DFT results

## cubic Pd3Ge (space group No. 221)
HISS results
remark: without LO-TO splitting
top optical phonon: 230 cm-1

## tetragonal BaAg2PtAu (space group No. 107)
PBEsol results
bulk modulus: 81 GPa

## AlNbO4 (space group I41md), +1.5% shear strain between [001] and [100]
TM results
energy relative to the unstrained cell: 0.753 meV/atom
shear stress: 1.484 GPa

## orthorhombic Ni2PtAl3 (space group No. 65), fixed Ni2CuAl3 cell
r2SCAN results
density of states within about 0.2 eV of the Fermi level: 0.345 states/eV per atom